Q: What does PET-OMat-S (machine-learned potential) give for Sr2IrPtSi2 (P-4m2, no. 115)?
A: The elastic constant C44 is 25.45 GPa, the Poisson's ratio (Hill average) is 0.257, the longitudinal speed of sound in a polycrystal is 3.968 km/s, the transverse speed of sound in a polycrystal is 2.269 km/s and the elastic Debye temperature is 258.5 K.

Task: estimate the SevenNet-l3i5+D3(BJ) (machine-learned potential) result for CaSbO3 (R-3, no. 148).
Answer: elastic constant C44 52.76 GPa, Poisson's ratio (Hill average) 0.305, longitudinal speed of sound in a polycrystal 6.111 km/s, transverse speed of sound in a polycrystal 3.237 km/s and elastic Debye temperature 450.0 K

Q: What does SevenNet-0 (machine-learned potential) give for Fe2CoNi (P4/mmm) (on the lattice of Fe2NiPt)?
A: The elastic constant C44 is 42.30 GPa and the Poisson's ratio (Hill average) is 0.409.

Task: estimate the SevenNet-l3i5 (machine-learned potential) result for SrMg5Bi4 (P-3m1, no. 164).
Answer: elastic constant C44 8.32 GPa, Poisson's ratio (Hill average) 0.412, longitudinal speed of sound in a polycrystal 2.787 km/s, transverse speed of sound in a polycrystal 1.076 km/s and elastic Debye temperature 115.7 K

Task: estimate the DFT-PBEsol result for LiIrNiGa (F-43m, no. 216).
Answer: elastic constant C44 103.2 GPa, Poisson's ratio (Hill average) 0.315, longitudinal speed of sound in a polycrystal 4.923 km/s, transverse speed of sound in a polycrystal 2.557 km/s and elastic Debye temperature 370.7 K

Q: What does PET-OMat-S (machine-learned potential) give for InAlPSb (P3m1, no. 156)?
A: The elastic constant C44 is 19.67 GPa, the Poisson's ratio (Hill average) is 0.308, the Vickers hardness (empirical estimate) is 3.231 GPa, the longitudinal speed of sound in a polycrystal is 4.195 km/s, the transverse speed of sound in a polycrystal is 2.211 km/s and the elastic Debye temperature is 242.6 K.

Task: estimate the PET-OMat-S (machine-learned potential) result for YIrH6 (R-3m, no. 166).
Answer: elastic constant C44 23.79 GPa, Poisson's ratio (Hill average) 0.288, longitudinal speed of sound in a polycrystal 4.177 km/s, transverse speed of sound in a polycrystal 2.280 km/s and elastic Debye temperature 371.9 K

Task: estimate the PET-OMat-S (machine-learned potential) result for SrCd3Ga2 (P6/mmm) (remark: doubtful: it relaxed to a cell whose proportions differ from the given one's by over 8%).
Answer: elastic constant C44 9.53 GPa, Poisson's ratio (Hill average) 0.365, longitudinal speed of sound in a polycrystal 2.908 km/s, transverse speed of sound in a polycrystal 1.342 km/s and elastic Debye temperature 153.8 K

Task: estimate the rVV10 result for VTe2 (P-3m1, no. 164) (remark: doubtful: the cell is unstable against strain in DFT).
Answer: elastic constant C44 16.70 GPa and Poisson's ratio (Hill average) 0.381

Q: What does MACE-MPA-0 (machine-learned potential) give for Ni7Pd2 (P-62m, no. 189)?
A: The elastic constant C44 is 23.14 GPa, the Poisson's ratio (Hill average) is 0.403, the longitudinal speed of sound in a polycrystal is 4.946 km/s, the transverse speed of sound in a polycrystal is 1.992 km/s and the elastic Debye temperature is 292.3 K.

Q: What does PET-OMat-S (machine-learned potential) give for Nb3Si2 (P4/mbm, no. 127)?
A: The elastic constant C44 is 109.8 GPa, the Poisson's ratio (Hill average) is 0.286, the longitudinal speed of sound in a polycrystal is 6.720 km/s, the transverse speed of sound in a polycrystal is 3.678 km/s and the elastic Debye temperature is 483.6 K.

Q: What does MACE-MPA-0 (machine-learned potential) give for CdMn3Se2Te2 (R3m, no. 160) (remark: not the ground state)?
A: The elastic constant C44 is 11.85 GPa, the Poisson's ratio (Hill average) is 0.348, the longitudinal speed of sound in a polycrystal is 3.495 km/s, the transverse speed of sound in a polycrystal is 1.688 km/s and the elastic Debye temperature is 180.8 K.

Q: What does DFT (LDA) give for L12 ZrIr3 (pressurized to 2 GPa)?
A: The elastic constant C44 is 233.5 GPa, the Poisson's ratio (Hill average) is 0.269, the longitudinal speed of sound in a polycrystal is 5.469 km/s, the transverse speed of sound in a polycrystal is 3.075 km/s and the elastic Debye temperature is 414.4 K.

Q: What does MACE-MPA-0 (machine-learned potential) give for Ru4Cu (I4/m)?
A: The elastic constant C44 is 169.4 GPa, the Poisson's ratio (Hill average) is 0.293, the longitudinal speed of sound in a polycrystal is 6.205 km/s, the transverse speed of sound in a polycrystal is 3.356 km/s and the elastic Debye temperature is 467.9 K.

Q: What does GFN1-xTB (tight binding) give for GaAl3BP5 (R3m)?
A: The elastic constant C44 is 36.38 GPa, the Poisson's ratio (Hill average) is 0.293, the Vickers hardness (empirical estimate) is 5.863 GPa, the longitudinal speed of sound in a polycrystal is 7.073 km/s, the transverse speed of sound in a polycrystal is 3.824 km/s and the elastic Debye temperature is 469.8 K.

Q: What does PET-MAD-S 1.6 (machine-learned potential) give for Cs2GeBr4 (I4/mmm, no. 139)?
A: The elastic constant C44 is 2.81 GPa, the Poisson's ratio (Hill average) is 0.319, the longitudinal speed of sound in a polycrystal is 2.503 km/s, the transverse speed of sound in a polycrystal is 1.291 km/s and the elastic Debye temperature is 126.8 K.

Q: What does PET-OMat-S (machine-learned potential) give for NbPd2Al (P4/mmm)?
A: The elastic constant C44 is 101.5 GPa, the Poisson's ratio (Hill average) is 0.306, the longitudinal speed of sound in a polycrystal is 5.464 km/s, the transverse speed of sound in a polycrystal is 2.887 km/s and the elastic Debye temperature is 386.0 K.

Task: estimate the MACE-MPA-0 (machine-learned potential) result for Cd3Mg2SSe4 (R3m, no. 160).
Answer: elastic constant C44 12.89 GPa, Poisson's ratio (Hill average) 0.347, longitudinal speed of sound in a polycrystal 3.858 km/s, transverse speed of sound in a polycrystal 1.865 km/s and elastic Debye temperature 205.2 K

Task: estimate the MACE-MPA-0 (machine-learned potential) result for Sn3Sc2Se6 (P-31m).
Answer: elastic constant C44 17.27 GPa, Poisson's ratio (Hill average) 0.309, longitudinal speed of sound in a polycrystal 3.645 km/s, transverse speed of sound in a polycrystal 1.915 km/s and elastic Debye temperature 210.6 K

Task: estimate the MACE-MPA-0 (machine-learned potential) result for Gd2Fe2O3Se2 (I4/mmm).
Answer: elastic constant C44 25.27 GPa, Poisson's ratio (Hill average) 0.308, longitudinal speed of sound in a polycrystal 4.415 km/s, transverse speed of sound in a polycrystal 2.325 km/s and elastic Debye temperature 300.1 K

Q: What does PET-OMAD-S+D3(BJ) (machine-learned potential) give for La2GeBr2 (P-3m1) (remark: doubtful: it relaxed to a cell whose proportions differ from the given one's by over 8%)?
A: The elastic constant C44 is 28.23 GPa and the Poisson's ratio (Hill average) is 0.317.

Task: estimate the DFT-r2SCAN result for Sr3ScPt4 (P4/mmm, no. 123).
Answer: elastic constant C44 26.15 GPa, Poisson's ratio (Hill average) 0.314, longitudinal speed of sound in a polycrystal 3.393 km/s, transverse speed of sound in a polycrystal 1.767 km/s and elastic Debye temperature 208.1 K

Task: estimate the PET-OMAD-S (machine-learned potential) result for Sc8AsP3S4 (R-3m, no. 166).
Answer: elastic constant C44 85.47 GPa, Poisson's ratio (Hill average) 0.244, longitudinal speed of sound in a polycrystal 6.891 km/s, transverse speed of sound in a polycrystal 4.012 km/s and elastic Debye temperature 507.3 K

Task: estimate the DFT-r2SCAN result for YScCSe (P63mc).
Answer: elastic constant C44 78.83 GPa, Poisson's ratio (Hill average) 0.225, longitudinal speed of sound in a polycrystal 6.465 km/s, transverse speed of sound in a polycrystal 3.853 km/s and elastic Debye temperature 481.5 K